DFT results

Within r2SCAN+rVV10 and HSE06, CoC4N2H4Cl2 [No. 65] (remark: has imaginary modes) is found to have an ωLO,max of 3232 cm^-1.

Within r2SCAN and HSE06, SrSnIrO6 [P-31c] is found to have an ωLO,max of 688 cm^-1.

sodium tetraphenylborate (C24H20BNa) [No. 121] was studied in r2SCAN and r2SCAN+rVV10 (remark: has imaginary modes), where its ωLO,max equals 3196 cm^-1.

Ba5B4TeO14 [No. 128] was studied in r2SCAN, where its ωLO,max equals 1446 cm^-1.

Within r2SCAN+U and HSE06, Sr6BiFe(BO3)6 [No. 148] is found to have an ωLO,max of 1352 cm^-1.

Within r2SCAN+U and HSE06, vanadyl molybdate (VMoO5) [No. 8] is found to have an ωLO,max of 1011 cm^-1.

Sr2MnAs2 [Cmc21] was studied in r2SCAN+rVV10 and HSE06, where its ωLO,max equals 245 cm^-1.

Within r2SCAN, YIn(BO3)2 [No. 148] is found to have an ωLO,max of 1379 cm^-1.

Zn2Sn2As3P [No. 5] was studied in r2SCAN and r2SCAN+rVV10, where its ωLO,max equals 336 cm^-1.

Within r2SCAN, CuMg2GaSe4 [I-42m] is found to have an ωLO,max of 342 cm^-1.

MoO(PO4) [No. 62] was studied in r2SCAN+U and HSE06, where its ωLO,max equals 1189 cm^-1.

mawbyite (PbFe2(AsO4)2(OH)2) was studied in r2SCAN+U and HSE06, where its ωLO,max equals 3477 cm^-1.